Calculated properties

CsBrO3 in R3m
functional: DFT (r2SCAN)
formation energy per atom: -0.69 eV atom⁻¹
observed: formation enthalpy -374.5 kJ/mol (single crystal, 298 K)